At the HSE06 on r²SCAN geometries level, an In atom (neighbours O at 2.03, 2.09, 2.12 and 2.39 Å; H at 1.80 Å; nearest metal Zn at 3.25 Å; 1.8 Å from the defect) at an O vacancy holding two H (charge 0; as two H on metals; the missing O was bonded to 2 In, 1 Ga and 1 Zn; nearest metals Zn at 2.1 Å, Ga at 2.1 Å, In at 2.2 Å, In at 2.3 Å and In at 3.4 Å) in amorphous In-Ga-Zn-O (In:Ga:Zn = 5:1:3) (remark: such values missed their lab check, which had only other elements; a learned potential made the glass) shows a ¹¹⁵In quadrupolar coupling constant C_Q of -165 MHz and a quadrupolar asymmetry of 0.48.
According to r²SCAN ΔSCF, a Ga atom (neighbours O at 1.82, 1.83 and 1.85 Å; H at 1.58 Å; nearest metal Ga at 3.07 Å; 1.58 Å from the defect) at an O vacancy holding one H (charge +1; as H on metal; the missing O was bonded to 3 Ga; nearest metals Ga at 1.9 Å, Ga at 2.0 Å, Ga at 2.1 Å, Ga at 3.0 Å and Ga at 3.5 Å) in amorphous Ga-Zn oxide (Ga:Zn = 5:1) (remark: not checked against measurements; a learned potential made the glass; without the cell's charged background, about 0.2 eV higher per unit of positive charge) has an E_B(Ga 2p) − ⟨E_B(Ga 2p, defect-free film)⟩ of -0.50 eV.
At the rev-vdW-DF2 level, atomic P on the Si-terminated hexagonal MoSi2(10-11) surface (1.4 P/nm², most stable site) (remark: this method missed its lab check on pure metals) shows a phosphorus adsorption energy ΔE_ads referenced to PH3(g) − 3/2 H2(g) (negative values are exothermic) of -1.38 eV.
At the r²SCAN level, an In atom (bonded to 5 O; to 6 O without the defect; 2.14 Å from the defect) at an O vacancy (charge 0; the missing O was bonded to 3 In and 1 Ga; nearest metals In at 1.9 Å, In at 2.1 Å, In at 2.4 Å, Ga at 2.4 Å and Ga at 3.7 Å) in amorphous In-Ga-Zn-O (In:Ga:Zn = 3:2:1) (remark: not checked against measurements; a learned potential made the glass; it may ionize in a larger cell; with the core hole its sign may differ) shows an initial-state In 1s core-level binding energy shift relative to the In average in the defect-free film of 0.08 eV and a change in the atom's initial-state In 1s binding energy on introducing the defect of 0.29 eV.
According to r²SCAN+rVV10, a parallel bilayer of MoSi2N4 in AbBcBbA AbBcBbA stacking (-2% in-plane biaxial strain, sites labeled bottom to top, uppercase for anions and lowercase for cations) (remark: not checked against measurements) has a ΔE relative to AbBcBbA BcCaCcB stacking of 56.64 meV per unit cell and a distance from the top atomic plane of the lower layer to the bottom atomic plane of the upper layer of 3.447 Å.
At the r²SCAN+rVV10 level, a Ge dangling bond back-bonded to three Ge atoms near the HfO2/Ge(001) interface (0.6 Å into the Ge from interface 1, the upper (001) face of Ge against HfO2, total charge 0, reaction: Ge• + HCl → Ge-Cl + H) (remark: one path at one site in one model; the released atom ends up bonded, not free; an end point may not be fully relaxed; more than one step, with one saddle converged; the path dips below its start; not checked against measurements) shows an E_a,fwd of 0.54 eV.
According to RPBE, migration of aluminum in the plane of the coincidence interface between Rh(111) and the Ti-terminated (111) face of TiN (16:13 coincidence cell, rotation angle 13.9°, TiN strained by -0.4% and -0.4%) (remark: the same calculation in r2SCAN missed its lab check; an idealized interface; metastable, as the host can rebuild around the defect) has a segregation energy, E_seg, with respect to the most stable bulk site in Rh (negative for attraction) of -0.01 eV.
At the r²SCAN on HSE06 geometries level, Al on Ge's site next to a vacancy of O in alpha-quartz GeO2 in P3121 (charge 0, spin 1/2, about C1 symmetry, nucleus: Al with 4 O at 1.69 to 1.97 Å, part of the defect, 4.35 Å from the atom with the most spin) (remark: the isotropic part lacks core polarization) shows an isotropic hyperfine parameter a for ²⁷Al of -0.10 MHz and a ²⁷Al dipolar hyperfine coupling b (A_∥ = a_iso + 2b) of 0.30 MHz.
At the rev-vdW-DF2 level, an ordered monolayer of the phosphonic acid C6H6F9O3P (R-PO(OH)2 → RPO3H* + ½ H2, R = 1H,1H,2H,2H-perfluorohexyl) on clean Rh(111) (2.68 molecules/nm², 1 per cell) (remark: this kind of calculation missed its lab check; such tilts were far too large) shows an angle between the chain axis and the surface normal of 55 °.
At the r²SCAN-D4//ωB97X-D3(BJ) level, the gas-phase ligand exchange Ta(CH3)3Cl2 + SiCl(CH3)3 → Ta(CH3)2Cl3 + Si(CH3)4 (remark: not checked against measurements) shows an activation enthalpy at 298 K relative to the separated reactants on the singlet surface of 166.7 kJ mol⁻¹.
At the PBEsol (partly with r²SCAN force constants) + T-matrix level, the O vacancy in c-indium oxide (charge state q = 0) (remark: not checked against measurements; a lower structure may have been missed; this charge state may not be the stable one) shows a frequency of the lowest phonon-scattering resonance, sharp or broad, determined from scattering phase shifts of 1.5 THz.
According to GGA-PBEsol, the band of the bend of SiH bonded to two N and O (mixed with the torsion of OH bonded to Si; the lower in wavenumber of 2 such; one mode per cell) at the reacting site after the step Hf-O-H* + SiH(NMe2)3 → Hf-O-SiH(NMe2)2* + HNMe2 (earlier: HfCl4 binds at O-H and loses Cl as HCl, then H2O replaces the grafted group's Cl with OH, releasing HCl (three times)) on hydroxylated (101) face of α-cristobalite SiO2 with 4.9 OH nm⁻² present as single silanols (in-plane cell area of 1.6 nm²) (remark: not checked against measurements; the product may have lower forms; rough, from few k-points) has an IR intensity per cell summed over both in-plane directions of 47 km/mol.
At the DD-r²SCAN level, manganese incorporated on the titanium sublattice (MnTi) in rutile titanium dioxide (total magnetic moment 4 μB for q = +1 and 3 μB for q = 0) (remark: the same atoms are lower as another defect; depends on the cell's size; from an extrapolated curve; such values missed their lab check) shows a Franck–Condon shift d_FC in charge state +1, from the geometry of charge state 0 of 0.98 eV and a Huang–Rhys factor S for relaxation in charge state +1 from the geometry of charge state 0 of 32.
According to rev-vdW-DF2, the reaction CH3OH* → CH2OH* + H* on Ru(0001) precovered with 5.9 CO per nm² (1.02 nm² cell) (remark: this method missed its lab check on clean surfaces' barriers) has a barrier height from the adsorbed reactant to the transition state of 0.79 eV, a reverse activation barrier from the separately adsorbed products of 0.90 eV and a difference in gas-referenced transition-state energy between the covered and clean surfaces (covered − clean) of -0.17 eV.
At the DD-PBE0 on HSE06 geometries level, an yttrium–zirconium defect pair (YAl–ZrAl) in wurtzite aluminum nitride in No. 186 (charge -1, spin 1, about Cs symmetry, nucleus: Y with 5 N at 2.18 to 2.87 Å, part of the defect, 2.89 Å from the atom with the most spin) (remark: sensitive to the k-mesh) shows a spin density integrated over the atom's Voronoi cell of 0.336 electrons.
According to r²SCAN-D4/SMD//B3LYP-D4, the aqueous cleavage of the Si-Si bond of SiH2(OH)-Si(SiH3)2GeH3 (a cluster model of SiGe) by HF2⁻ (3 further explicit waters, etchant at 1 mol/L, associative path) (remark: this method missed its lab check; rough, as its top isn't a saddle) has a Δ‡G at 25 °C (greatest increase from the reactants or any preceding local minimum) of 52.2 kJ mol⁻¹ and a log10 of the reaction rate per bond in 1/s from the Eyring equation at 25 °C with 1 M etchant of 3.7.
According to r²SCAN, a Ga atom (bonded to 5 O at 1.87 to 2.16 Å) in amorphous Ga-Zn-O with Ga:Zn = 2:1 (defect-free quenched configuration #8) (remark: such values missed their lab check; a learned potential made the glass) has a ⁷¹Ga QCC (C_Q) of -3.2 MHz and a quadrupolar asymmetry of 0.30.
At the r²SCAN + T-matrix and Boltzmann transport level, silicon incorporated on the nitrogen sublattice (SiN) in hexagonal gallium nitride (uncharged defect with 1 unpaired spin, mean over directions) (remark: this method missed its lab check; leaves out scattering by the defect's spin or reorientation; the change in the bonds probably reaches beyond the atoms calculated) shows a defect concentration for a 10% reduction in lattice thermal conductivity at 300 K of 2.7e+18 cm^-3 and a defect concentration for a 50% reduction in lattice thermal conductivity at 300 K of 3.7e+19 cm^-3.
At the HISS level, interstitial H near the interface of HfO2/SiO2 on Si(110) (1.2 Å into the Si from interface 1, the upper (110) face of Si against SiO2, bonded to 1 O at charge +1, bonded to 1 Si at charge -1) (remark: one site in one model; its depth differs with its charge; the same calculation in HSE06 missed its lab check) shows an effective Hubbard correlation energy U of the defect at charge 0 of 0.08 eV.
At the PBEsol on r²SCAN geometries level, V at an Ta site in a-Cu50Ta50 (mean value over the sites sampled) (remark: not checked against measurements; a learned potential made the glass; only 2 sites gave a value) shows a substitution energy relative to bulk V and bulk Ta of 0.13 eV.
According to r²SCAN+rVV10, HfCp(NMe2)3 adsorbed on Si(100)-(2×1), with one NH2 and one H on each dimer, and every NH2 on the same side of the row (intact molecule, surface coverage 0.85 nm^-2) has a net Bader charge of the adsorbate of 0.01 e and an E_vac(after adsorption) − E_vac(before adsorption) of -0.40 eV.
According to r²SCAN+rVV10, a C atom (in C4H10AlO4; bonded to 3 H and C; one of 2 alike) of the adsorbed product of the step O-AlMe(OiPr)* + O3 → O-Al(OiPr)(OOOMe)* (earlier: AlMe2(OiPr) monomer binds at O-H and loses Me as CH4) on hydroxylated α-Al2O3(0001), with 15.3 bridging OH per nm² (coverage 0.73 per nm²) (remark: the product may have lower forms) has a smallest bond length d(C–H) of 1.09 Å, a maximum bond distance r_max(C–H) of 1.10 Å, a r(C-C) of 1.52 Å and a height h above the top non-H atom of the adsorbate-free slab of 4.1 Å.
According to r²SCAN on HSE06 geometries, an oxygen divacancy (VO–VO) in zirconium silicate in No. 141 (charge -1, spin 1/2, about C2 symmetry, nucleus: O with 1 Si at 1.61 Å and 2 Zr at 2.21 to 2.24 Å, 2.24 Å from the atom with the most spin, mean of 2 alike) (remark: this charge is never the stable one; the sign means little, as η is near 1) has a ¹⁷O nuclear quadrupole coupling e²Qq/h of 2.56 MHz.
According to PBEsol ΔSCF on HSE06 geometries, an O atom (bonded to 2 Al at 1.76 to 1.78 Å and 1 Ga at 1.85 Å; 2.0 Å from the defect's centre; 0.5 Å into the amorphous Al2O3 from the interface) at an O vacancy (charge +2; 1.9 Å into the amorphous Al2O3 from the interface) in a stack of amorphous Al2O3 on amorphous InGa3Zn2O8 (remark: atoms' shifts narrowly missed their lab check; one small model of the interface) has an O 1s CLS vs. mean BE inside defect-free a-Al2O3 of 0.62 eV, an initial-state term of the O 1s XPS chemical shift, measured from the mean peak position within the amorphous Al2O3 layer of the model without the defect of 0.85 eV and a final-state relaxation component of the oxygen 1s photoemission shift from the average line inside the amorphous Al2O3 before the defect is introduced of -0.23 eV.